## zinc-blende GaAs (F-43m), B on Ga's site next to Ga on As's site, in its lowest form at each charge
DFT-HSE06 results
remark: the spin is unsure; it may have changed its form
transition level above the valence band top at -2% biaxial strain in the (001) plane in the most favourable orientation (0/-1): 0.525 eV